* Ga-for-Ti substitution in amorphous Ti₃₈B₂₅N₃₇, avg. over sites: r2SCAN meta-GGA (remark: a learned potential made the glass) Bader charge of Ga 1.12 e, Bader volume of Ga 11.3 Å³, magnetic moment of Ga 0 μB, distance from Ga to its nearest atom 1.99 Å
* Ga vacancy near the Si₃N₄ interface on both polar faces of Al₀.₂₅Ga₀.₇₅N, distance into Al₀.₂₅Ga₀.₇₅N from interface 1 of 5.8 Å, interface 1 being the metal-polar (0001) face of Al₀.₂₅Ga₀.₇₅N against Si₃N₄, neighbours 4 N: HISS (remark: one site in one model; shallow levels aren't counted; the defect moves or rebonds away from this site; a broken-symmetry spin state) stable charge with the Fermi level at the VBM of Al0.25Ga0.75N 4 e, stable charge with the Fermi level at the CBM of Al0.25Ga0.75N -3 e